Computed values

r2SCAN run on F6PdRu [R-3], Os-for-Ru substitution, on 1 of 4 sublattice sites finished: lattice constant a = 5.047 Å, lattice constant c = 14.28 Å, mean distance from the doped site to its 6 nearest neighbours = 1.925 Å, change in volume per atom = 1.364 %
LAK run on KRhSe2 [P-3m1], (10-10) slab, thickness t = 16.5 Å finished: electron affinity = 2.5 eV
PBEsol run on Au5Ag4Zn [P4/mmm], (101) surface, 11.4 Å film finished: surface energy = 1.2 J/m²
HSE06 run on Ga2Al10As7PSb4 [Cm] (remark: doubtful: it includes the strain energy of another functional's geometry) finished: energy of mixing from GaAl5As4Sb2 and GaAl5P4Sb2 in the P3m1 structure = 3.859 meV/atom